According to r²SCAN, Sc3Zr3FeSb2 in P-62m has a scandium 3d occupation number per atom of 1.8, a barycentre of the filled part of the Sc 3d band referenced to the Fermi energy of -1.47 eV, a zirconium 4d occupation number per atom of 3.2, a barycentre of the filled part of the Zr 4d band referenced to the Fermi energy of -1.61 eV, an iron 3d occupation number per atom of 6.7 and a barycentre of the filled part of the Fe 3d band referenced to the Fermi energy of -2.46 eV.
At the r2SCAN shifted to the HSE06 gap level, Li2SrPuO6 in R-3 shows a RI at 589 nm (polarization ⊥ c) of 2.27 and a n (E ∥ c, λ = 589 nm) of 2.11.
At the r²SCAN level, Pd2Ag3Au4 in C2/m shows a mean Bader effective charge QB of Pd of -0.02 e, a mean Bader effective charge QB of Ag of 0.23 e and a mean Bader effective charge QB of Au of -0.17 e.
According to r2SCAN+U, NaPu2F9 in Cc has an EFG tensor eigenvalue Vzz for Na of 0.67 ×10²¹ V/m², a quadrupole asymmetry parameter for sodium of 0.62, a modulus of the sodium nuclear quadrupole coupling e²Qq/h of 1.68 MHz and a maximum sodium nuclear quadrupole resonance (NQR) frequency of 0.891 MHz.
According to r²SCAN, Ir2Pd3 in R-3m has an intraband plasma frequency of 6.65 eV, an rms band velocity at the Fermi level of 4.39 ×10⁵ m/s, a λ × ρ0 of 5.72 ×10⁻¹⁶ Ω m², a min. plasma freq. of 5.35 eV, a plasma frequency along the direction where it is highest of 7.21 eV and a product of bulk resistivity and mean free path (ρ0λ) along the optimal axis of 4.94 ×10⁻¹⁶ Ω m².
According to r²SCAN, Co2NiPd6 in Fmmm (remark: metallic, and in good metals electrons carry most of the heat) has a ratio of bulk modulus to shear modulus of 2.57, a vl of 4.91 km s⁻¹, a shear wave velocity of 2.49 km s⁻¹, a mean acoustic wave velocity of 2.79 km s⁻¹, a Debye temperature of 346 K and a minimum phonon thermal conductivity of 0.96 W m⁻¹ K⁻¹.
At the r2SCAN+rVV10 shifted to the HSE06 gap level, Na2LiAcBr6 in R3 shows an energy at which direct absorption first reaches 1 per micrometre of 5.83 eV, a calculated onset energy in excess of the band gap Eg of 0.05 eV, an energy at which direct absorption first reaches 10 per micrometre of 6.15 eV, a linear absorption coefficient (direct transitions, 589 nm) of 0.00 per μm and an ideal solar conversion efficiency of a 0.5 micron thick PV cell without phonon-assisted absorption of 0.0 %.
At the r2SCAN shifted to the HSE06 gap level, CsHgAlF6 in Imma shows a refractive index at 589 nm for light polarized along a of 1.55, a n (E ∥ b, λ = 589 nm) of 1.54 and a n (E ∥ c, λ = 589 nm) of 1.53.
At the r²SCAN level, NbMoC in Fdd2 shows a closest Mo–C contact distance of 2.13 Å and a closest Nb–C contact distance of 2.14 Å.
At the HSE level, Ba3Fe2TeO9 in P63mc shows a calculated energy gap of 3.9 eV.
At the r²SCAN level, HfIr4Sn6 in I-42m shows a bare intraband plasma frequency ħω_p of 2.86 eV, a lowest bare plasma energy over all polarisations of 2.47 eV, a lowest plasmon energy ħω_pl of 14.56 eV, a total solar absorptance of an opaque surface of 54 %, a T_vis of a 10 nm film of 33 % and a bandwidth of hyperbolic dispersion of 0.00 eV.
According to HSE, Rb3CrNp2S6 in C2/m has a calculated Eg^dir of 1.27 eV.
According to r2SCAN+U+rVV10 shifted to the HSE06 gap, thallium iron trichloride in C2/c has a n (E ∥ b, λ = 589 nm) of 2.04, a refractive index n at 30° from [100] (λ = 589 nm) of 2.04 and a refractive index n for 589 nm light polarised at 35° to the c axis of 2.07.
According to r2SCAN+rVV10, C6H6BrN5 in P21 has a ratio of bulk modulus to shear modulus of 2.85, a vl of 3.59 km s⁻¹, a shear wave velocity of 1.76 km s⁻¹, a mean acoustic wave velocity of 1.97 km s⁻¹, a Debye temperature of 264 K and a minimum phonon thermal conductivity of 0.80 W m⁻¹ K⁻¹.
According to r²SCAN, Mg2Ir2In in P4/mbm has a spectral reflectance R(λ) at 450 nm of 46 %, a spectral reflectance R(λ) at 550 nm of 55 %, a spectral reflectance R(λ) at 633 nm of 60 % and a spectral reflectance R(λ) at 650 nm of 59 %.
At the r2SCAN+rVV10 level, Ba2Np3Se8 in C2/m shows a net spin moment of 0.0 μB per atom.